First-principles data

| formula | space group | system | functional | remark | result |
|---|---|---|---|---|---|
| fivefold-coordinated site on the α-AlF₃ (011̄2) surface | - | ligand transfer F* + Zn(CH3)2 → CH3* + ZnF(CH3), which hands CH3 to a top Al atom (originally bonded to 5 F), periodic surface cell, 1.92 nm² in area | HSE06-D3(BJ)//r2SCAN+rVV10 | r2SCAN+rVV10 missed its lab check on barriers; no saddle was found | intrinsic barrier from the adsorbed state 2.75 eV |
| gaseous CHF3 | - | name: trifluoromethane | G0W0@ωB97X-D3(BJ)//ωB97X-D3(BJ) | not checked against measurements | ionization energy of occupied level 5, counted from the highest, degenerate levels grouped 20.6 eV; ionization energy of occupied level 6, counted from the highest, degenerate levels grouped 21.1 eV; ionization energy of occupied level 7, counted from the highest, degenerate levels grouped 24.5 eV; ionization energy of occupied level 8, counted from the highest, degenerate levels grouped 39.0 eV; ionization energy of occupied level 9, counted from the highest, degenerate levels grouped 41.4 eV |
| dissociation of adsorbed CH₃CH₂OH into CH₃CHOH* and H* on Ru(0001) bearing 1.3 1,5-cyclooctadiene per nm² | - | 1.59 nm² cell, cod: 1,5-cyclooctadiene | RPBE//rev-vdW-DF2 | the reactant is unbound in this method, so this means little | transition-state energy relative to the adsorbed reactant 0.94 eV |
| bare Cu(100) | - | ordered monolayer of the carboxylic acid C8H8O2 (R-COOH → RCOO* + ½ H2, R = benzyl), 5.26 molecules per nm², 2 per cell | rev-vdW-DF2 | not checked against measurements | per-molecule reaction energy ΔEr (from the uncoated surface and gaseous reactant, ΔEr < 0 favorable) -1.13 eV; grafting energy per unit area from the vapour onto the ungrafted surface (negative = favourable) -5.9 eV/nm²; work function Φ of the uncoated substrate 4.81 eV |
| amorphous SiO₂ containing one OH for every six silicon atoms (simulated as Si₃₆O₇₅H₆) | - | reaction Si-OH + CH3OH → Si-OCH3 + H2O of one molecule with one Si-OH bond, local geometry of one site picked for a low-energy final state: 1.62 Å bond from the attacked Si (4 O ligands) to the leaving O (bound to 1 H and 1 Si, 115° apart) | r2SCAN on r2SCAN+rVV10 geometries | barely checked against measurements; the glass is a bond-switching model; probably about 0.2 eV too low, to judge by coupled cluster on molecules | energy of the transition state with respect to the separated reactants (free molecule and glass) 1.32 eV; transition-state energy above the molecule's lowest state beside the bond 1.70 eV |
| C | Fd-3m | W on C's site, charge 0, spin 1, about Td symmetry, nucleus: C with 4 C at 1.52 to 1.54 Å, 5.07 Å from the atom with the most spin, mean of 12 alike | HSE06 | - | A(¹³C) principal value (smallest in magnitude) 0.85 MHz; middle principal component of the carbon-13 HFC tensor (ordered by magnitude) 0.94 MHz; principal ¹³C hyperfine coupling constant of largest magnitude 1.30 MHz; core-polarization contribution to the ¹³C isotropic hyperfine coupling constant 0.01 MHz |
| pristine TiN(100) | - | surface Ti atom (bonded to 5 N, and to S of the adsorbate; level with the adsorbate-free surface's top heavy atom) beside intact adsorbed COS, surface concentration Γ = 0.86 nm⁻² | r2SCAN+rVV10 | - | shortest Ti–N bond length 2.00 angstrom; Ti-N bond length (max) 2.23 angstrom; titanium–sulfur bond distance to the adsorbate 2.60 angstrom |
| 4H-SiC | P63mc | Be on Si's site next to Ti on Si's site, on the hexagonal site of Si and the quasi-cubic site of Si, net spin 1 μB at charge -1 and 0 μB at charge -2 | HSE06 | other motions may carry the capture; the carrier changes its orbital on the way; such barriers missed their lab check, and real ones can be far lower | Marcus barrier for hole capture in charge state -2 0.11 eV |